DFT results

Sn3GeS4Se4, sheet
functional: PET-MAD-S 1.6 (machine-learned potential)
remark: doubtful: the cell and its end members may not have kept one structure
energy of mixing from SnSSe and GeSSe as such sheets: 18.14 meV/atom